DFT results

compound	symmetry	theory	result
ruthenium(IV) bromide (RuBr4)	Cmmm	r²SCAN+rVV10	m_e* 5.80 m₀
As2 Ca2 N1 Ru2	C2/m	r2SCAN meta-GGA	interband contribution to ε_2 at 0.5 eV 33; interband contribution to ε_2 at 0.75 eV 24; interband contribution to ε_2 at 1 eV 20; interband contribution to ε_2 at 1.25 eV 19; interband contribution to ε_2 at 1.5 eV 21; interband contribution to ε_2 at 2 eV 14
Na4 Sc3 Te8 U1	R-3m	r²SCAN+rVV10	principal EFG component V_zz at the Sc site -0.47 ×10²¹ V/m²; η_Q(Sc) 0.08; Sc quadrupolar coupling constant C_Q (absolute value) 2.52 MHz; position of the highest-frequency peak in the scandium NQR spectrum 0.539 MHz
BaIr2Si2	I4/mmm	r2SCAN meta-GGA	ε_1 at 633 nm 0.04; ε″(633 nm) 13